r²SCAN gives the 15 non-hydroxyl O atoms (those within 4 Å of the defect) at two interstitial H from a split H2 (charge 0; as one H on metal and a hydroxyl; the metals nearest to either H are In at 1.8 Å, In at 2.6 Å, In at 2.6 Å, In at 2.6 Å and In at 2.7 Å) in amorphous In-Ga-Zn oxide (In:Ga:Zn = 4:1:1) (remark: not checked against measurements; a learned potential made the glass) a mean O 1s binding energy shift in the initial-state approximation, relative to the same atoms without the defect of -0.10 eV. r2SCAN+rVV10 predicts that the band of the bend of OH bonded to Hf and two Zr (the lower in wavenumber of 2 such; one mode per cell) at the reacting site after the step O-H* + O-HfCl3* → (O)2HfCl2* + HCl (earlier: HfCl4 binds at O-H and loses Cl as HCl) on hydroxylated monoclinic ZrO2(-111), with 4.5 bridging OH per nm² (1.3 nm² cell) (remark: such values missed their lab check in r2SCAN+rVV10; the product may have lower forms) has an ω_harm of 590 cm^-1 and a ν̃_harm with H replaced by ²H of 476 cm^-1. transition-state theory with Eckart tunneling on r2SCAN-D4//ωB97X-D3(BJ) gives the gas-phase insertion SiH(CH3)3 + GeH2 → CH3Si(CH3)2GeH3 (remark: the same calculation in ωB97M-V missed its lab check on rates; a lower saddle may exist; overstated, as the saddle lies below the reactants; may be far slower at low pressure) a log10 k_HPL at 100 °C (k in cm³/molecule/s) of -9.4, a log10 k_HPL at 200 °C (k in cm³/molecule/s) of -9.4, a log10 k_HPL at 300 °C (k in cm³/molecule/s) of -9.4 and a log10 k_HPL at 400 °C (k in cm³/molecule/s) of -9.5. r²SCAN gives an O atom (bonded to 2 Ga and 1 Zn; 3.02 Å from the defect) at interstitial H (charge -1; as H on metal; nearest metals Ga at 1.6 Å, Zn at 1.7 Å, Zn at 2.8 Å, Ga at 3.1 Å and Zn at 3.4 Å) in amorphous Ga-Zn mixed oxide with a molar Ga-to-Zn ratio of 1:2 (remark: such values missed their lab check; a learned potential made the glass; usually not the lowest form at this charge; includes a lasting rearrangement of the glass) an oxygen-17 quadrupolar coupling C_Q of 5.19 MHz and an asymmetry parameter η of the electric field gradient tensor of 0.56. optB88-vdW//rev-vdW-DF2 predicts that the reaction Hf(N(CH3)2)3Cp(NH)* → Hf(N(CH3)2)3(Cp)* + NH* on Hf/N-terminated HfN(100) (remark: the same calculation in rev-vdW-DF2 missed its lab check; a much lower path may exist) has an intrinsic activation energy of the surface step, from the adsorbed reactant of 3.21 eV. r²SCAN gives a pair made of a nitrogen dopant on an oxygen site and a vacant oxygen site in α-Al2O3 (net magnetization 1 μB (q = 0), 0 μB (q = -1)) (remark: such values missed their lab check) a FWHM at 0 K of the luminescence from electron capture by a centre of charge 0 of 0.73 eV and a FWHM at 0 K of the luminescence from hole capture by a centre of charge -1 of 0.75 eV. GGA-PBEsol predicts that a single Ag adatom on Rh(111) under 3% of biaxial tension has an adatom–Rh bond length (shortest) at the most stable site of 2.68 angstrom, a z_ad − z_top(clean) at the lowest-energy site of 2.13 angstrom, a net atomic charge from Bader analysis at the most stable site of 0.10 e, an unsigned Hirshfeld spin moment of the adatom in its ground-state adsorption site of 0.00 μB and an energy in the hcp hollow less that in the fcc hollow of 0.029 eV. HSE06-D3//r2SCAN+rVV10 predicts that trisilylamine adsorbed on clean GaN(10-10) (coverage 1.01 per nm², reacted: split into Si3NH7 (on N) and 2 × H (on Ga), 2 Si-H bonds opened) (remark: not checked against measurements; other products may be lower) has a reactive adsorption energy E_ads vs. gas-phase adsorbate (more negative = stronger binding) of -5.61 eV. r²SCAN gives polar orthorhombic Hf0.5Zr0.5O2 (space group Pca2₁) ((011) epitaxial film, -1% biaxial strain, alloy modeled by one Hf16Zr16O64 SQS, polarization reversal of 32 formula units along the lowest path found without constraints) (remark: not checked against measurements) a polarisation switching barrier of 35.0 meV per formula unit. rev-vdW-DF2 gives adsorbed Al(acac)I2 on the aluminum-terminated (10-11) face of Ni2Al3 (acac: acetylacetonate) (remark: this method missed its lab check on binding energies; some starts fell apart, so it may be short-lived) a harmonic Gibbs free energy of adsorption at 10 Pa and 200 °C of -1.34 eV, a harmonic Gibbs free energy of adsorption at 10 Pa and 300 °C of -1.01 eV and a harmonic Gibbs free energy of adsorption at 10 Pa and 400 °C of -0.68 eV. r²SCAN predicts that an O atom (bonded to 2 Ga; 3.52 Å from the defect) at an O vacancy (charge 0; the missing O was bonded to 3 Ga; nearest metals Ga at 2.1 Å, Ga at 2.1 Å, Ga at 2.3 Å, Ga at 3.0 Å and Ga at 3.2 Å) in amorphous Ga2O3 (remark: such values missed their lab check; a learned potential made the glass) has an oxygen-17 quadrupolar coupling C_Q of -6.00 MHz and an asymmetry parameter η of the electric field gradient tensor of 0.84. r2SCAN+rVV10//rev-vdW-DF2 gives the reaction AlH(CH3)2* → AlH(CH3)* + CH3* on Al/Ni-terminated NiAl(110) precovered with 2.4 dmap per nm² (1.64 nm² cell, dmap: 1-dimethylamino-2-propoxide) (remark: this method puts whole depositions too far uphill; the layer rearranges into a higher form than its reference, and a lower one may exist; an adsorbed state may be short-lived; the layer rearranges into a lower form than its reference; the layer has a lower arrangement that the search missed) a reaction energy relative to isolated adsorbed species, without coadsorbate interactions of -0.37 eV.